First-principles data

With r2SCAN+rVV10, we obtain for the added Rh atom (originally bonded to 3 Rh) carrying 2 acac on Rh(111) with an adatom (1.55 nm² cell) (remark: its electronic state is in doubt; r2SCAN+rVV10's magnetism here may be an artefact) a Rh Bader charge of 0.89 e, a sum of the Bader charges of the ligands of -1.65 e, an outward movement of the Rh atom of 0.29 angstrom, a bond length from the Rh atom to its nearest bonded surface atom of 2.63 angstrom and a remaining back-bond count of the Rh atom to the surface of 2. With HSE06 hybrid DFT, we obtain for Rh_Pt in free-standing monolayer 1T-PtSe2 (remark: such sites, shapes and spins missed their lab check) a Bader charge on Rh (q = -1) of 0.32 e. With r2SCAN meta-GGA, we obtain for a rhodium dopant on a silicon site (Rh_Si) in zincblende Ge0.5Si0.5 (F-43m) a Bader charge of the Rh atom in charge state +1 of -0.45 e, a Bader charge of the Rh atom in charge state 0 of -0.51 e and a Bader charge of the Rh atom in charge state -1 of -0.55 e.